With r²SCAN+D3(BJ), we obtain for trigonal Hf2ZrSe4Te2 (P3m1) a density of states within about 0.4 eV of the Fermi level of 0.179 states/eV per atom.
With DFT (PBEsol), we obtain for the (001) facet of orthorhombic Ti2Pd3 (Cmcm) (6.8 Å thick film) a work function of 4.36 eV.